First-principles data

A (001) film of MgAs2 (about 8 Å thick, with P for the outermost As) was studied in DFT-PBEsol, where its mean distance to the nearest neighbour equals 2.426 Å, its height between the outermost atoms equals 6.604 Å and its distance from a replaced site to the nearest atom of the rest of the film equals 2.278 Å.
a trigonal Cd1 Hg1 Mg2 Te4(11-20) slab (space group P3m1) (4.6 Å slab) was studied in hybrid DFT (HSE06), where its mean distance to the nearest neighbour equals 2.737 Å, its distance between the film's outermost nuclei equals 2.829 Å and its shortest distance between two atoms equals 2.722 Å.
Within DFT (r2SCAN), a tetragonal Fe1 Ga1 Hf4(1 1 0) slab (space group P4/mcc) (9.0 Å slab) is found to have a mean distance to the nearest neighbour of 2.621 Å, a distance between the film's outermost nuclei of 8.236 Å and a shortest distance between two atoms of 2.396 Å.
Within hybrid DFT (HSE06), a tetragonal Ag1 Al1 Mg2 Se4(1 0 0) slab (space group I-42m) (14.9 Å slab) is found to have a mean distance to the nearest neighbour of 2.439 Å, a distance between the film's outermost nuclei of 15.22 Å and a shortest distance between two atoms of 2.309 Å.
Within DFT (r2SCAN), a hexagonal N1 Sn1 Ti2(11-20) slab (space group P6$_{3}$/mmc) (4.7 Å slab) is found to have a mean distance to the nearest neighbour of 2.202 Å, a distance between the film's outermost nuclei of 3.193 Å and a shortest distance between two atoms of 1.949 Å.
Within DFT-PBEsol, a (110)-oriented slab of Ir1 Sr2 (t ≈ 8 Å, outermost Ir atoms replaced with Co) is found to have a mean distance to the nearest neighbour of 3.072 Å, a height between the outermost atoms of 5.084 Å and a distance from a replaced site to the nearest atom of the rest of the film of 3.082 Å.
The (11-20) surface of YAuSi (space group P-6m2) (8.5 Å film) was studied in DFT (r2SCAN), where its mean distance to the nearest neighbour equals 2.617 Å, its distance between the film's outermost nuclei equals 6.521 Å and its shortest distance between two atoms equals 2.412 Å.
Within DFT (r2SCAN), a tetragonal Cd1 Sn4 Te5(1 1 0) slab (space group I4/mmm) (9.4 Å slab) is found to have a mean distance to the nearest neighbour of 3.013 Å, a distance between the film's outermost nuclei of 6.332 Å and a shortest distance between two atoms of 2.907 Å.
a trigonal C4 Mo1 Si1 W2(11-20) slab (space group P3m1) (6.2 Å slab) was studied in DFT (r2SCAN) (remark: doubtful: the cells may differ in a second way, such as a distortion that only some of them made, so their differences needn't come from the stated change), where its mean distance to the nearest neighbour equals 1.942 Å and its distance between the film's outermost nuclei equals 4.503 Å.
Within DFT-PBEsol, a (010)-oriented slab of Ni2 P1 Pd1 (thickness t ≈ 8 Å (ordered-cell indices), Rh substitution at the outermost Pd sites) is found to have a mean distance to the nearest neighbour of 2.240 Å, a height between the outermost atoms of 6.812 Å and a distance from a replaced site to the nearest atom of the rest of the film of 2.259 Å.
Within DFT (r2SCAN), a tetragonal C4 Nb1 Zr4(0 0 1) slab (space group I4/m) (4.7 Å slab) is found to have a mean distance to the nearest neighbour of 2.199 Å, a distance between the film's outermost nuclei of 2.302 Å and a shortest distance between two atoms of 2.191 Å.
a tetragonal Cd1 P2 Si1(1 1 0) slab (space group I-42d) (18.0 Å slab) was studied in hybrid DFT (HSE06), where its mean distance to the nearest neighbour equals 2.312 Å, its distance between the film's outermost nuclei equals 17.09 Å and its shortest distance between two atoms equals 2.130 Å.